Computed values

orthorhombic Ta-Pd compound Ta4Pd (space group Fmmm, no. 69) was studied in PET-OMAD-S (machine-learned potential), where its bulk modulus B equals 191 GPa. cubic CoPd3Si8 (cobalt palladium silicide) (space group Pm-3m, no. 221) was studied in HSE06, where its bulk modulus B equals 155 GPa. Within CHGNet 0.3.0+D3(BJ) (machine-learned potential), monoclinic SrHfNb2O8 (strontium hafnium niobium oxide) (space group C2/m, no. 12) (remark: doubtful: it relaxed to a cell whose proportions differ from the given one's by over 8%) is found to have a bulk modulus B of 39 GPa. CaScCu2Al2 (space group P-3m1) was studied in SevenNet-0 (machine-learned potential), where its bulk modulus B equals 60 GPa. cubic Cs2AuCl (cesium gold chloride) (space group Fm-3m, no. 225) was studied in PBEsol, where its bulk modulus B equals 16 GPa. NbPtSi (space group Pnma) was studied in r²SCAN, where its bulk modulus B equals 231 GPa. Within PBEsol, trigonal LaZrSbO6 (space group P312, no. 149) is found to have a bulk modulus B of 134 GPa. trigonal KCdYF6 (potassium cadmium yttrium fluoride) (space group P312, no. 149) was studied in PBEsol, where its bulk modulus B equals 26 GPa. tetragonal V-Cu-Al compound V2CuAl (space group P4/mmm, no. 123) was studied in HSE06, where its bulk modulus B equals 169 GPa. Within PET-OMAD-S (machine-learned potential), rhombohedral CsTlO2 (cesium thallium oxide) (space group R3m, no. 160) is found to have a bulk modulus B of 75 GPa. Within MACE-MPA-0 (machine-learned potential), monoclinic BeAg2SnTe2Se2 (space group C2, no. 5) is found to have a bulk modulus B of 43 GPa. Within PBEsol, tetragonal LiBa2NTe (space group P4/mmm, no. 123) is found to have a bulk modulus B of 44 GPa. triclinic ordered YAl0.5In0.5Br4 (space group P-1, no. 2) was studied in LDA, where its bulk modulus B equals 17 GPa. Within r²SCAN, Ba3InO (space group Pm-3m) is found to have a bulk modulus B of 35 GPa. Within HSE06, Ti3Ru2Ga (space group P4/mmm) is found to have a bulk modulus B of 193 GPa. trigonal YIn2S3 (yttrium indium sulfide) (space group P-3m1, no. 164) was studied in WC, where its bulk modulus B equals 52 GPa. Within LDA, monoclinic ZnGa2S2Te2 (space group C2, no. 5) is found to have a bulk modulus B of 47 GPa. tetragonal Ti-Mo-Ru compound Ti3MoRu2 (space group P4/mmm, no. 123) was studied in PET-OMat-S (machine-learned potential), where its bulk modulus B equals 195 GPa. Within PET-OMat-S (machine-learned potential), monoclinic Sr-Cu-In compound Sr2CuIn3 (space group Cm, no. 8) is found to have a bulk modulus B of 38 GPa. Within PBEsol, tetragonal Ir2ZnSi (iridium zinc silicide) (space group P4/mmm, no. 123) is found to have a bulk modulus B of 239 GPa. Within PBEsol, trigonal MgBeZn4Te6 (magnesium beryllium zinc telluride) (space group P3m1, no. 156) is found to have a bulk modulus B of 49 GPa. monoclinic Ga4B2N4AsP (space group Cm, no. 8) was studied in PET-MAD-S 1.6+D3(BJ) (machine-learned potential), where its bulk modulus B equals 176 GPa. MoFe4 (space group I4/m) was studied in PBEsol, where its bulk modulus B equals 231 GPa. Within PET-OMat-S (machine-learned potential), tetragonal CdSn3Se4 (cadmium tin selenide) (space group P4/mmm, no. 123) is found to have a bulk modulus B of 49 GPa.